{"formula": "ScZr2TiBi2", "sg": "I4mm", "xc": "r²SCAN", "net spin moment [μ_B/atom]": 0.00}
{"formula": "Ni3(P2O7)2", "sg": "P2_1/c", "xc": "r2SCAN+U", "μ0M [T]": 0.20, "spin polarization at the Fermi level [%]": 100}
{"formula": "Eu3NbO6", "sg": "P21/c", "xc": "r²SCAN", "shear modulus G [GPa]": 60.1, "elastic modulus (E) [GPa]": 158, "negative ratio of transverse to axial strain": 0.31, "calculated density [g/cc]": 7.49, "incompressibility K [GPa]": 138, "A^U": 0.38}
{"formula": "KNpPuBr6", "sg": "P-31c", "xc": "r2SCAN+U", "net spin moment [μ_B/atom]": 1.11}
{"formula": "La2AgZn4Ga3", "sg": "P-4m2", "xc": "r²SCAN", "product of resistivity and electron mean free path along the least favourable axis [×10⁻¹⁶ Ω m²]": 22.7}
{"formula": "Cs2LiAsI6", "sg": "Fm-3m", "xc": "r2SCAN+rVV10", "electron DOS effective mass [m_0]": 0.89, "effective DOS Nc (T = 300 K) [per cm³]": 2.1e+19, "energy separation to the next conduction band [eV]": 1.32, "effective hole mass [m_0]": 1.1, "valence band DOS mass [m_0]": 4.3, "effective density of states in the valence band at 300 K [per cm³]": 2.2e+20}
{"formula": "HfSiP", "sg": "P4/nmm", "xc": "r²SCAN", "Vzz at the P nucleus [×10²¹ V/m²]": 2.32, "EFG asymmetry parameter η at the P site": 0.00}
{"formula": "Ti2RuS4", "sg": "C2/m", "xc": "r²SCAN", "Vzz at the Ti nucleus [×10²¹ V/m²]": -2.39, "EFG asymmetry parameter η at the Ti site": 0.08, "absolute value of the nuclear quadrupole coupling constant of titanium [MHz]": 14.3, "highest-frequency Ti NQR line [MHz]": 3.06, "Vzz at the Ru nucleus [×10²¹ V/m²]": 4.31, "EFG asymmetry parameter η at the Ru site": 0.39}
{"formula": "Ti5VN6", "sg": "C2/m", "xc": "r²SCAN", "log-log slope of magnetic moment versus volume": 2.39, "incompressibility K [GPa]": 285}
{"formula": "C17H13FO2", "sg": "P-1", "xc": "r2SCAN+rVV10", "energy separation ΔE to the next valence band [eV]": 0.03}
{"formula": "CaAg4Al8Si", "sg": "P4mm", "xc": "r²SCAN", "L* value": 76, "redness (a*)": 1, "color parameter b*": -12, "CIE 1976 a,b chroma": 12}
{"formula": "Mg2ZrIr", "sg": "F-43m", "xc": "r²SCAN", "number of 4d electrons per zirconium atom in filled states": 3.6, "occupied Zr 4d band center relative to the Fermi level [eV]": -1.92, "number of 5d electrons per iridium atom in filled states": 8.2, "occupied Ir 5d band center relative to the Fermi level [eV]": -2.53}
{"formula": "Cu2GaSe3", "sg": "Cc", "xc": "r²SCAN", "N(EF) [per eV per atom]": 0.47}
{"formula": "YCoB", "sg": "P4/nmm", "xc": "r2SCAN+rVV10", "plasma frequency [eV]": 3.91, "√⟨v_F²⟩ [×10⁵ m/s]": 4.64, "interconnect figure of merit ρλ [×10⁻¹⁶ Ω m²]": 15.3, "smallest intraband plasma frequency [eV]": 3.74, "ħω_p (max) [eV]": 4.24, "ρ × λ (best axis) [×10⁻¹⁶ Ω m²]": 12.6}
{"formula": "Sr8MgMn6O20", "sg": "P1", "xc": "r2SCAN+U", "volume [Å³/atom]": 13.0}
{"formula": "Ba(H2Se)(SeH)2", "sg": "Pmc2_1", "xc": "HSE06", "calculated band gap Eg [eV]": 4.00}
{"formula": "NdCoAl4", "sg": "Pmma", "xc": "r²SCAN", "average interband ε₂ between 800 and 2500 nm": 32}
{"formula": "SrP5", "sg": "P2_1/m", "xc": "r²SCAN", "mean atoms-in-molecules (AIM) basin volume for Sr [Å3]": 19.0, "mean atoms-in-molecules (AIM) basin volume for P [Å3]": 23.4}
{"formula": "Tl8HgO4", "sg": "C2/m", "xc": "r2SCAN+rVV10", "reflectivity (450 nm) [%]": 32, "reflectivity (550 nm) [%]": 31, "reflectivity (633 nm) [%]": 33, "reflectivity (650 nm) [%]": 33}
{"formula": "Ba2LaNbO6", "sg": "P21/c", "xc": "r2SCAN with spin–orbit coupling", "spin splitting of the valence band [meV]": 0.00, "k-linear spin-splitting coefficient of the valence band [eV Å]": 0.00, "spin-orbit-induced spin splitting in the conduction band [meV]": 0.00, "conduction-band spin-splitting coefficient α [eV Å]": 0.00}
{"formula": "Na3Tl3MgCl8", "sg": "R-3m", "xc": "r2SCAN+rVV10", "mh (∥ ab) [m_0]": 2.6, "mh* along c [m_0]": 0.42}
{"formula": "Cs2CuSb", "sg": "Cmcm", "xc": "HSE06", "calculated band gap Eg [eV]": 1.89}
{"formula": "Ag5Al2", "sg": "C2/m", "xc": "r²SCAN", "ε″ (interband, 3 eV)": 8.8, "ε″ (interband, 5 eV)": 3.5}
{"formula": "Sc5Si6", "sg": "Cmmm", "xc": "r²SCAN", "ε″ (interband, 0.5 eV)": 48, "ε″ (interband, 0.75 eV)": 36, "ε″ (interband, 1 eV)": 24, "ε″ (interband, 1.25 eV)": 21, "ε″ (interband, 1.5 eV)": 20, "ε″ (interband, 2 eV)": 20}